First-principles data

formula; space group; method; ρph(300 K) in the ab plane [uOhm cm]; c-axis ρe-ph at room temperature [uOhm cm]; electron-phonon coupling constant λ; electronic mean free path at room temperature [nm]
Y3Ag2Al; P-3m1; DFT-r2SCAN; 51.19; 79.52; 0.486; 4.170
tetragonal Al2 Cu1 Mo5; P-4m2; DFT-r2SCAN; 98.34; 111.3; 0.893; 1.795